DFT results

r2SCAN meta-GGA predicts that the (11-1) surface of KVCl6 (space group C2/c) has a specific surface energy of 0.07 J/m2.

r2SCAN+rVV10 predicts that the (110) surface of Ag2MgTe2 (space group P42/nmc) (remark: perhaps lowered by a distortion) has a specific surface energy of 0.37 J/m2.